compound  space group  system  observed  theory  result
KClF6  R-3m, no. 166  (11-20) plane strained biaxially by +1.6%  -  WC  theoretical E_gap 3.42 eV
TaNb2Si6  I2_12_12_1, no. 24  I212121 configuration, 33% heteroatomic pairs  -  HSE06  N(E) within ~0.4 eV of E_F 0.255 states/eV per atom
Hf2PtGe  P2_1/m, no. 11  in the unit cell of Hf2CoGe  -  HISS  N(E) within ~0.2 eV of E_F 0.415 states/eV per atom
ordered Ba2AuAs0.5P0.5  P2/m, no. 10  -  -  PBE0-1/3  theoretical E_gap 2.07 eV
SiSSe  P2_1/c, no. 14  +2% uniaxial strain parallel to [001]  unstrained SiSSe (phase not stated): density = 2.63 g/cm³ (orthorhombic, shock-synthesised)  HSE06+D3  lattice parameter along the a axis 6.878 Å; length of lattice vector b 7.720 Å; lattice constant c 6.306 Å; ρ_calc 2.913 g/cm³; average nearest-neighbor distance ⟨d_NN⟩ 2.176 Å; distance from sulfur to the closest atom in its first coordination shell 2.130 Å
Al3S4  C2/m, no. 12  -  -  r2SCAN+D4  enthalpy of formation -1.10 eV atom⁻¹
vanadium disulfide  P-6m2, no. 187  -  -  HSE06+D3(BJ)  total magnetic moment per atom 0.33 μB per atom
Rh6PdPt  Cmmm, no. 65  -  -  MACE-MPA-0 (machine-learned potential)  V/N 14.4 Å^3/atom